Computed values

[DFT (LDA)] BiSbSe₃ (space group Cm, #8): volume = 26.2 Å³ per atom